compound & symmetry & case & functional & remark & result \\
\hline
initially clean Ge(100)-p(2×2) with buckled dimers after adsorption of 18.8 O atoms per nm² & - & in-plane supercell area: 1.28 nm2 & RPBE//r²SCAN+rVV10 & a rebuilt layer, which a real surface needn't reach; r2SCAN+rVV10 missed its lab check on level shifts & vacuum level offset between the modified and unmodified surfaces (modified minus unmodified), referenced to the bulk-like region of the slab 0.98 eV \\
ruthenium metal & P6$_3$/mmc & vacancy-mediated Ti diffusion, substituting for Ru, as a complex with a vacant Ru site & RPBE on r²SCAN geometries & the same calculation in r2SCAN missed its lab check on differences between solutes & E$_a$ for diffusion, equilibrium c$_v$ 4.66 eV; Q at fixed vacancy concentration 2.01 eV \\
Sb_N in free-standing monolayer h-BN & - & - & HSE06 & such sites, shapes and spins missed their lab check & spin magnetic moment per supercell, charge state -1 1 μ_B; shortest Sb–B bond length, charge state -1 2.25 angstrom; Bader charge on Sb (q = -1) 0.00 e \\
amorphous ternary oxide containing gallium and zinc in a mole ratio of 1 to 1 & - & Zn atom (bonded to 4 O; 3.88 Å from the defect) at interstitial H (charge +1; as a hydroxyl; nearest metals Ga at 2.4 Å, Ga at 2.4 Å, Ga at 2.9 Å, Ga at 3.1 Å and Ga at 3.7 Å) & HSE06 on r²SCAN geometries & such values missed their lab check; a learned potential made the glass & nuclear quadrupole coupling constant C_Q of ⁶⁷Zn -31.0 MHz \\
DMAC (AlMe2Cl) on bare GaSb(110) & - & molecular adsorption, coverage 0.63 nm⁻² & r²SCAN+rVV10 & - & min. d(Al–Sb), adsorbate Al to surface Sb 2.78 angstrom; min. d(Cl–Ga), adsorbate Cl to surface Ga 2.49 angstrom; largest-magnitude change in Al-Cl bond length on adsorption (signed) 0.169 angstrom; largest-magnitude change in Al-C bond length on adsorption (signed) 0.029 angstrom \\
gas-phase reaction MoO2F2 + NH3 → MoO2F(NH2) + HF & - & - & transition-state theory on PBE0-D3(BJ) & not checked against measurements; the saddle lies below the separated products; the barrier from the reactants' complex may be much higher & log10 k$_{eff}$ (s⁻¹) per molecule at 100 Pa co-reactant pressure and 200 °C -1.6; log10 k$_{eff}$ (s⁻¹) per molecule at 100 Pa co-reactant pressure and 300 °C -0.8; log10 k$_{eff}$ (s⁻¹) per molecule at 100 Pa co-reactant pressure and 400 °C -0.3 \\
reaction of adsorbed H$_2$ with adsorbed Cl to give adsorbed HCl and adsorbed H on the Si-terminated (112) surface of tetragonal WSi$_2$ & - & - & harmonic transition-state theory on rev-vdW-DF2 & this method missed its lab check on barriers & log10 of the forward rate coefficient in s⁻¹ per surface site at 200 °C, for unit coverages of the reactants -2.6; log10 of the forward rate coefficient in s⁻¹ per surface site at 300 °C, for unit coverages of the reactants -0.6; log10 of the forward rate coefficient in s⁻¹ per surface site at 400 °C, for unit coverages of the reactants 0.9; log10 of the reverse rate constant in s⁻¹ at 300 °C, per site at unit coverages 8.5 \\
hydroxylated (0001) surface of α-Al$_2$O$_3$ with a bridging OH density of 15.3 nm⁻² & - & surface O atom (bonded to H and 2 Al, and to Hf of the adsorbate; donating an H bond to O; level with the adsorbate-free surface's top heavy atom) beside the adsorbed product of the step O-Hf(NEtMe)3* + H2O → O-Hf(NEtMe)2(OH)* + HNEtMe (earlier: Hf(NEtMe)4 binds at O-H and loses NEtMe as HNEtMe), adsorbed at an areal density of 0.73/nm² & r²SCAN on r²SCAN+rVV10 geometries & the product may have lower forms & ground-state Bader charge of O -1.49 e; Bader charge of O with the core hole (hole charge included) -0.92 e \\
P–Ru pair (neutral atoms, isolated) & - & interaction energy as a fraction of the bare internuclear repulsion, lowest state identified & scalar-relativistic r²SCAN & not checked against measurements & Coulomb screening factor for atoms 0.2 Å apart 0.248; Coulomb screening factor for atoms 0.25 Å apart 0.190; Coulomb screening factor for atoms 0.3 Å apart 0.150; Coulomb screening factor for atoms 0.35 Å apart 0.122; Coulomb screening factor for atoms 0.4 Å apart 0.0988; Coulomb screening factor for atoms 0.45 Å apart 0.0793 \\
Ir adatom on free-standing 1H-MoS$_2$ monolayer with a Mo monovacancy & - & - & r²SCAN+rVV10 & this method missed its lab check & binding energy at the most stable site, relative to the free atom (positive = bound) 10.73 eV; adsorption energy at the most stable site relative to bulk Ir, negative if more stable than the bulk -3.15 eV; most favorable site energy, adatom on the perfect sheet as reference -7.53 eV \\
loss of one H atom from adsorbed CHNH$_2$ to the Mo(321) surface, leaving CHNH* and H* & - & - & RPBE//rev-vdW-DF2 & - & forward barrier E$_a$,fwd, referenced to the adsorbed reactant 1.00 eV \\
amorphous SiO$_2$ surface at a coverage of 4.1 OH per nm² & - & N atom (in C11H24HfN3; bonded to H, 2 C and Hf; donating an H bond to O) of reacted HfCp(NMe2)3 (turned into C11H24HfN3 (with H from the slab, on O)), adsorbed at an areal density of 0.69/nm² & HSE06 ΔSCF on r²SCAN+rVV10 geometries & not checked against measurements; one small patch, and a learned potential made the glass; the surface is metastable, as it has a lower form; other products may be lower & N 1s core-level shift (CLS) from the N site with 2 C and one Hf as bonded neighbors in gas-phase Hf(C5H5)(NMe2)3 2.41 eV \\
amorphous oxide with a metal composition of In:Ga:Zn = 2:1:2 & - & O atom (bonded to 2 In, 1 Ga and 1 Zn; 3.38 Å from the defect) at an O vacancy holding one H (charge -1; as H on metal; the missing O was bonded to 2 In and 2 Zn; nearest metals In at 2.2 Å, In at 2.2 Å, Zn at 2.5 Å, Zn at 2.9 Å and Zn at 3.0 Å) & HSE06 on r²SCAN geometries & such values missed their lab check; a learned potential made the glass; it may ionize in a larger cell; metals trap two of the electrons, and in HSE06 such forms are almost never as stable as charge +1; includes a lasting rearrangement of the glass & ¹⁷O quadrupolar coupling constant C_Q 1.56 MHz \\
zinc-blende GaAs & F-43m & Mn on Ga's site, charge -1, 5 unpaired electrons, no free-carrier scattering & HSE06 (partly with r²SCAN force constants) + T-matrix and Boltzmann transport & the same calculation in r2SCAN missed its lab check on dopants that give free carriers; the defect's scattering is probably a little low; leaves out scattering by the defect's spin or reorientation & defect concentration for a 10% reduction in lattice thermal conductivity at 300 K 2.1e+19 cm^-3; defect concentration for a 50% reduction in lattice thermal conductivity at 300 K 3.6e+20 cm^-3 \\
Zr$_5$AlSb$_3$ & P6$_3$/mcm & structure optimized with r2SCAN & HSE06 & - & a-axis ρ₀λ figure of merit in the constant-mean-free-path approximation 34.1 ×10⁻¹⁶ Ω m²; resistivity–mean free path product for transport along c, constant-λ approximation 30.4 ×10⁻¹⁶ Ω m²; ρλ (constant λ, from direction-averaged σ) 32.7 ×10⁻¹⁶ Ω m² \\
Al(C2H5)2(EtCp) adsorbed on Al/Co-terminated CoAl(110) & - & - & RPBE//rev-vdW-DF2 & the same calculation in rev-vdW-DF2 missed its lab check & adsorption energy (negative values indicate binding) -0.57 eV; formation energy E$_f$ with respect to solid aluminum and gaseous CH$_4$ and H$_2$ 10.68 eV \\
amorphous ternary oxide containing indium and gallium in a mole ratio of 1 to 2 & - & O atom (bonded to 3 Ga; 3.03 Å from the defect) at an O vacancy (charge 0; the missing O was bonded to 2 In and 2 Ga; nearest metals Ga at 1.8 Å, In at 1.8 Å, Ga at 2.2 Å, In at 2.8 Å and Ga at 3.5 Å) & LAK on r²SCAN geometries & such values missed their lab check; a learned potential made the glass; includes a lasting rearrangement of the glass; the sign means little, as η is near 1 & ¹⁷O quadrupolar coupling constant C_Q 5.14 MHz \\
o-hafnia & Pca2$_1$ & oxygen divacancy (Va$_\text{O}$–Va$_\text{O}$), charge -1, spin 1/2, on the O site with 4 Hf at a mean 2.18 Å and the O site with 4 Hf at a mean 2.18 Å, about C1 symmetry, nucleus: O with 3 Hf at 2.02 to 2.16 Å, 3.59 Å from the atom with the most spin & PBEsol on HSE06 geometries & this charge is never the stable one; the electron may be partly the host's own & ¹⁷O isotropic hyperfine coupling constant -10.3 MHz; axial component of the ¹⁷O hyperfine tensor, (A∥ − A$_{iso}$)/2 -2.81 MHz; ¹⁷O quadrupolar coupling constant C$_Q$ 1.57 MHz; site spin magnetisation (Voronoi-cell integration) 0.041 electrons \\
first transition state in the aqueous oxidation of the Si-H bond of Si(GeH3)2(SiH3)-H (a cluster model of SiGe) by H2O2 & - & 3 further explicit waters, etchant at 1 mol/L, multistep oxidation; at this point: Si-O forms and 2 H transfers & B3LYP-D4/C-PCM & - & Si(central)–H(leaving) bond length 1.493 angstrom; magnitude of the unstable-mode frequency 498 cm-1; forming Si–O bond distance 1.970 angstrom; angle θ between the incipient bond and the bond to the leaving group (LG) 87 ° \\
unsupported 6-cation-layer (001) slab cleaved from ferroelectric o-ZrO$_2$ (Pca21) & - & 27 Å² surface cell with NH occupying 2 of the O sites on each side, polar along [001], faces identified by polarization as cut & HSE06 on r²SCAN+rVV10 geometries & not checked against measurements; the film left that phase as it relaxed, and what it became depends on the search; sensitive to the arrangement of H; the k-mesh can miss a band edge & ionisation potential at the positive polar surface 6.06 eV; IE of the P⁻ face 6.05 eV; E$_{ea}$ (positively polarised face) 1.78 eV; electron affinity (negative polarization face) 1.77 eV; calculated band gap (counting any surface states) 4.28 eV \\
aqueous conversion of [Ni(C3H3O4)(H2O)4]⁺ (octahedral, triplet, ligand bound by 2 carboxyl O, protonated at carboxyl O) to [Ni(C3H3O4)(H2O)5]⁺ (octahedral, triplet, ligand bound by 1 carboxyl O, protonated at carboxyl O) & - & balanced by liquid water; ligand, in any protonation state: malonate & LC-ωPBE-D3(BJ)/SMD//B3LYP-D4 with no outer waters & not checked against measurements & standard Gibbs free energy change at 25 °C 4.2 kJ mol⁻¹ \\
Si at the Mo(001)/TiN(001) coincidence interface & - & interfacial solute density of one atom per 0.79 nm², 8:9 surface cells in coincidence at 45°, TiN side strained by -0.7% and -0.7% & PBEsol & the same calculation in r2SCAN missed its lab check; an idealized interface, with no sites tried inside the TiN & Rice-Wang strengthening energy per solute atom (positive = strengthening, negative = embrittling), solute remaining on the TiN surface 3.15 eV \\
a-TiO$_2$ with a surface OH coverage of 4.1 per nm² & - & reaction Ti(NMe2)4 → Ti(NMe2)3* + NMe2* (Ti(NMe2)4 = tetrakis(dimethylamido)titanium), 1.46 nm² periodic slab model & r²SCAN+rVV10 & this method missed its lab check on barriers; a higher saddle may lie on the way; one patch of a glass that a learned potential made & activation barrier from the adsorbed state 0.21 eV; saddle-point energy relative to the isolated reactants -1.75 eV \\
the aqueous cleavage of the In-N bond of In(OH)2(H2O)-NHIn(OH)2(H2O) (a cluster model of InN) by HF2⁻ & - & 3 further explicit waters, etchant at 1 mol/L, a path on which the metal first binds the new group & LC-ωPBE-D3(BJ)/SMD//B3LYP-D4 & this method missed its lab check; the change with temperature is unreliable; the metal has fewer neighbors than in many solids, so may react far more easily than its film; the metal may hold too few waters; ωB97M-V's barriers on metals are below measured ones; forms with a further bridge, which can be much lower, were left out & log10 k (Eyring, per bond, k in s⁻¹, 80 °C, 1 M etchant) 1.9 \\